Computed values

Within r2SCAN molecular dynamics, one impact of a neutral 25 eV Ar atom on α-cristobalite SiO2 (101) with 4.9 Q3 silanols/nm², after 2.5 HF/nm² was added (normal incidence, aimed 0.1 Å from the highest Si atom, on a line passing 0.65 Å from an F 0.4 Å above the top and 0.10 Å from an Si 1.1 Å below the top, slab at 0 K) (remark: the total energy wasn't well conserved; one trajectory, not a mean) is found to have a greatest recoil energy of any of the slab's Si atoms of 2.09 eV, a greatest recoil energy of any of the slab's O atoms of 3.09 eV, a greatest recoil energy of any of the slab's H atoms of 0.31 eV and a greatest recoil energy of any of the slab's F atoms of 11.70 eV.
One impact of a neutral 35 eV Ar atom on reorganized amorphous Si3N4 network with fluorine and NH present (normal incidence, aimed 0.1 Å from the highest Si atom, on a line passing 0.69 Å from an F 0.6 Å above the top and 0.10 Å from an Si 0.8 Å below the top, slab at 0 K) was studied in r2SCAN molecular dynamics (remark: the total energy wasn't well conserved; one trajectory, not a mean; a learned potential made the glass), where its greatest recoil energy of any of the slab's Si atoms equals 1.96 eV, its greatest recoil energy of any of the slab's N atoms equals 2.95 eV, its greatest recoil energy of any of the slab's F atoms equals 17.26 eV and its greatest recoil energy of any of the slab's H atoms equals 0.44 eV.